Simulation summary

Ga2IClBr4 (P1) by optB88-vdW -> hole effective mass (harmonic mean over directions) 1.163 m_e